cubic ScAuSn (100)/cubic MgO (100) interface
functional: r2SCAN+rVV10 with HSE06 band edges
VBO (ScAuSn relative to MgO): 3.22 eV
CBO (ScAuSn relative to MgO): -3.31 eV

hexagonal AlN (10$\bar{1}$0)/hexagonal Na$_3$P (10$\bar{1}$1) interface
functional: r2SCAN+rVV10
work of separation per unit area: 1.16 J m-2
d$_{min}$ (film–substrate): 2.39 Å
interface dipole: 2.76 eV

I41/amd TiO2(112) on Fd-3m Si(100)
functional: r2SCAN+rVV10 with HSE06 band edges
VBO (TiO$_2$ relative to Si): -3.38 eV
CBO (TiO$_2$ relative to Si): -0.901 eV
expt.: the interface of Si with TiO2 (amorphous): conduction band offset 0.1 eV (TiO2's edge is the higher, film); the interface of Si with TiO2 (anatase): valence band offset 1 eV (Si's edge is the higher, film, amorphous interfacial layer present, temperature-dependent leakage current)

Pm-3m RbCaF3(110) on F-43m CdSe(110)
functional: r2SCAN+rVV10 with HSE06 band edges
VBO (RbCaF$_3$ relative to CdSe): -3.84 eV
CBO (RbCaF$_3$ relative to CdSe): 3.49 eV